crystal & symmetry & system & functional & remark & result \\
\hline
Ni4O3 & Pm-3m & - & r2SCAN & - & maximum local magnetic moment 1.55 Bohr magnetons; μ_0M_s 0.00 T; magnitude of the spin polarisation P at the Fermi energy 0.00 %; E(lowest non-FM order) − E(FM) -159 meV per magnetic atom \\
Mg2Ti2GaB5 & P-3m1 & - & r2SCAN & - & V/N 11.3 A^3/atom \\
Hf₅Sc₂S₁₃ & R3, rhombohedral & - & r²SCAN+rVV10 & - & density 5.20 g/cm^3; decomposition energy ΔEd (compound minus competing phases) 20 meV atom⁻¹; atomisation energy per atom 5.98 eV/atom \\
Li₃SbO₆H₆Cl₂ & R3̄m, rhombohedral & - & HSE06 & - & calculated smallest direct gap 5.03 eV \\
Si₃As₂H₆ (411) & I4̄3m, cubic & - & r2SCAN & - & surface formation energy 0.02 J m-2 \\
Pd₂MgSb & I4/mmm, tetragonal & - & r2SCAN & - & B0 117 GPa \\
Al2GeO5 & Cc & interstitial F & the study of a defect (r²SCAN, against HSE06's band edges) & - & defect formation energy for a midgap Fermi level, minimized over the allowed atomic chemical potentials 4.71 eV; fluorine interstitial defect formation energy relative to the pure element, with the Fermi level at midgap 1.48 eV \\
AlNaO₂ & I4̄2d, tetragonal & - & the Bethe-Salpeter equation (on r²SCAN's bands) & - & BSE-calculated electron–hole binding energy of the lowest-lying spin-singlet exciton 0.992 eV; splitting between the lowest singlet and the lowest bright exciton 337 meV; energy of the first non-dark singlet exciton relative to the lowest singlet 0.000 meV \\
ScTiN2 & P63/mmc & - & r2SCAN & - & maximum local magnetic moment 0.32 Bohr magnetons; μ_0M_s 0.00 T; magnitude of the spin polarisation P at the Fermi energy 0.00 %; E(lowest non-FM order) − E(FM) -5 meV per magnetic atom \\
W₄Li₁₅O₂₀ & P1̄, triclinic & - & r²SCAN+U & - & shear modulus of elasticity 50 GPa; modulus of elasticity in tension 124 GPa \\
GaAgCl₄ & P2₁/c, monoclinic & - & r²SCAN+rVV10 & - & net magnetization 0.00 μB per atom \\
CuS₂ & Pa3̄, cubic & - & r2SCAN & - & shear modulus of elasticity 37 GPa; modulus of elasticity in tension 98 GPa \\
Ca4Ru6O19 & I23 & - & r2SCAN & - & B0 106 GPa \\
Bi₄Ca₁₂SrSe₂Br₁₀ & I4/mmm, tetragonal & - & r2SCAN & - & density 4.14 g/cm^3; decomposition energy ΔEd (compound minus competing phases) 41 meV atom⁻¹; atomisation energy per atom 3.74 eV/atom \\
Sn₁₅MoGe₁₆Si₃₁As (010) & P1, triclinic & - & r2SCAN & may be polar & surface formation energy 1.03 J m-2 \\
Pd₂MnBa₂ & P3̄m1, trigonal & - & r2SCAN & - & calculated E_gap 0.00 eV \\
Ca5MgWO6F6 & P1 & - & r2SCAN & - & shear modulus of elasticity 47 GPa; modulus of elasticity in tension 120 GPa \\
Zn₂CuRhSb₂ & I4̄2d, tetragonal & - & r²SCAN+rVV10 & - & net magnetization 0.00 μB per atom \\
ErCsS₂ & R3̄m, rhombohedral & - & r2SCAN & - & B0 47 GPa \\
Th2O3Te & P4/nmm & - & r²SCAN+rVV10 & - & density 9.36 g/cm^3; decomposition energy ΔEd (compound minus competing phases) 8 meV atom⁻¹; atomisation energy per atom 7.54 eV/atom \\
Ta₄CN₃ (101̄3) & P6̄m2, hexagonal & - & r2SCAN & - & surface formation energy 3.00 J m-2 \\
Fe2AlB2 & P4/mbm & - & r2SCAN & - & formation energy from the elements -0.30 eV/atom \\
YSr₂S₃ & P6₃/mmc, hexagonal & - & r²SCAN+rVV10 & - & net magnetization 0.00 μB per atom \\
NaLiBi2O6 & P-1 & - & r²SCAN+rVV10 & - & calculated E_gap 1.49 eV \\
Au₃Mg & I4/mmm, tetragonal & - & r2SCAN & - & shear modulus of elasticity 29 GPa; modulus of elasticity in tension 82 GPa \\
Ba2SrTi2O7 & R-3m & - & r2SCAN & - & net magnetization 0.00 μB per atom \\
CaSb₂O₄ & P4₂/mbc, tetragonal & - & r2SCAN & - & density 4.40 g/cm^3; decomposition energy ΔEd (compound minus competing phases) 52 meV atom⁻¹; atomisation energy per atom 4.62 eV/atom \\
Mn₂SiO₅ & Pnnm, orthorhombic & - & r2SCAN & - & V/N 12.0 A^3/atom \\
MoSr₂H₆ & R3̄m, rhombohedral & - & HSE06 & the magnetic order is undecided & net magnetization 0.22 μB per atom \\
Ca3Sn2O7 & Pnma & - & r2SCAN & - & density 4.96 g/cm^3; decomposition energy ΔEd (compound minus competing phases) 28 meV atom⁻¹; atomisation energy per atom 5.33 eV/atom \\
PdBa₂Ge₂Si & Pmm2, orthorhombic & - & r²SCAN+rVV10 & - & calculated E_gap 0.00 eV \\
Ta₄TiAlLa₄TlO₂₀ & P2₁, monoclinic & - & r2SCAN & - & V/N 13.5 A^3/atom \\